compound & system & method & ²⁷Al quadrupolar coupling constant [MHz] & Voronoi spin population of the atom [electrons] \\
\hline
AlN & Hf at the Al position (HfAl), charge 0, spin 1/2, about Cs symmetry, nucleus: Al with 4 N at 1.87 to 1.89 Å, 3.26 Å from the atom with the most spin & r²SCAN on HSE06 geometries & 1.38 & 0.010 \\